orthorhombic zirconium vanadium oxide Zr3VO (Cmcm, orthorhombic), moments aligned ferromagnetically
functional: N12
density of states within about 0.2 eV of the Fermi level: 1.041 states/eV per atom
spin polarisation near the Fermi level: -10.94 %
largest spin moment on one atom: 1.324 μB

tetragonal Au-Cu compound Au4Cu (I4/mmm, tetragonal)
functional: r²SCAN
density of states within about 0.2 eV of the Fermi level: 0.283 states/eV per atom